Calculated properties

When Ta3MoW4 in #123 is calculated with r²SCAN, the formation energy is -0.10 eV per atom.
We ran vdW-DF-cx on 211 MAX phase vanadium aluminium carbide (biaxial ε∥ = -1%, (10-10) plane) and found that its volume is 11.6 Å³ per atom.
We ran r²SCAN on AuPd in #59 and found that its electron-phonon coupling constant λ is 0.095 and its electrons' mean free path at 300 K is 38.65 nm.
When CrTaF6 in #225 is calculated with vdW-DF-cx, the net magnetic moment is 0.57 μB per atom.
We ran GGA-PBEsol on InGa4BAs6 in P3m1 (remark: without LO-TO splitting) and found that its highest zone-center phonon frequency is 623 cm⁻¹.
We ran PET-OMat-S (machine-learned potential) on SrAuGe in #187 and found that its lowest optical phonon at the zone centre (negative if imaginary) is 65.83 cm⁻¹.
We ran sX-LDA on Zr3S4Te2 in P3m1 and found that its density of states within about 0.2 eV of the Fermi level is 0.188 states/eV per atom.
We ran r2SCAN+D4 on SrThCl6 in #148 and found that its static dielectric constant is 7.3.
We ran HSE on Nb2V2CN3 in Pm and found that its density of states within about 0.2 eV of the Fermi level is 0.360 states/eV per atom.
When NaCeOsH6 in #216 (at 8 GPa) is calculated with GGA-PBEsol, the largest spin moment on one atom is 0.809 μB.
We ran GGA-PBEsol on InAl2N3 in #156 (at 3 GPa) and found that its volume is 11.8 Å³ per atom.
When Ba4Cu2Sb3P in #8 is calculated with LDA, the density of states within about 0.2 eV of the Fermi level is 0.540 states/eV per atom.
We ran PET-OMat-S (machine-learned potential) on NiAl4Pb in #123 and found that its volume is 19.8 Å³ per atom.
When CdTiBr6 in #148 is calculated with r²SCAN, the hole mass (harmonic mean over directions) is 0.981 m_e.
When ScGa4AlN6 in #156 is calculated with OFR2, the mean electron effective mass is 0.20 electron masses.
We ran mBEEF on HfZrW4 in #216 and found that its formation energy is -0.17 eV per atom.